Simulation summary

cubic intermetallic MgPtNiIn in F-43m, at 8 gigapascals
functional: r2SCAN meta-GGA
DOS within ~0.2 eV of E_F: 0.474 states/eV per atom
mean Fermi speed: 7.109 10⁵ m/s